First-principles data

ωB97X-D3(BJ) predicts that gaseous Pt(CH3)(PH2)(cod) (cod: 1,5-cyclooctadiene) has a dipole moment of 5.39 D.